First-principles data

formula & symmetry & theory & resistivity times mean free path along worst axis [×10⁻¹⁶ Ω m²] \\
\hline
Dy2Ru3Ge5 & Ibam & DFT (r2SCAN) & 219 \\